cubic molybdenum (space group #229), tungsten atoms randomly occupying molybdenum lattice sites, 25.0 defects per 100 lattice sites, static lattice, directionally averaged by r2SCAN + Kubo-Greenwood on PBEsol geometries (remark: the extrapolation to zero broadening is over 20% unsure; spin-orbit coupling, which is left out, would probably raise it) => residual resistivity 1.1 μΩ cm, residual resistivity per defect concentration 0.044 μΩ cm per % of sites
tetragonal copper dialuminide (space group #140), zinc atoms randomly occupying aluminum lattice sites, mean over directions with stationary atoms, defect-to-lattice-site ratio 24.8:100, or 37% of the aluminum positions by LDA + Kubo-Greenwood on PBEsol geometries => residual resistivity 9.1 μΩ cm, residual resistivity per defect concentration 0.37 μΩ cm per % of sites
cubic nickel monoaluminide (space group #221), platinum atoms randomly occupying nickel lattice sites, mean over directions with stationary atoms, defect-to-lattice-site ratio 25.0:100, or 50% of the nickel positions by PBEsol + Kubo-Greenwood (remark: spin-orbit coupling, which is left out, would probably raise it) => residual resistivity 11.9 μΩ cm, residual resistivity per defect concentration 0.48 μΩ cm per % of sites
TiSi2 (space group Fddd), randomly placed Sb atoms on Si sites, 11.9 per 100 lattice sites, or 18% of the Si sites, atoms at rest, averaged over directions by LDA + Kubo-Greenwood on PBEsol geometries (remark: the extrapolation to zero broadening is over 20% unsure) => residual resistivity 17.9 μΩ cm, residual resistivity per defect concentration 1.5 μΩ cm per % of sites
hexagonal ruthenium metal (space group #194), antimony atoms randomly occupying ruthenium lattice sites, 3.1 defects per 100 lattice sites, static lattice, directionally averaged by PBEsol + Kubo-Greenwood => residual resistivity 26.9 μΩ cm, residual resistivity per defect concentration 8.6 μΩ cm per % of sites
hexagonal Al3Zr4 (space group #191), zirconium atoms randomly occupying aluminum lattice sites, mean over directions with stationary atoms, defect-to-lattice-site ratio 6.2:100, or 14% of the aluminum positions by PBEsol + Kubo-Greenwood => residual resistivity 112 μΩ cm, residual resistivity per defect concentration 18 μΩ cm per % of sites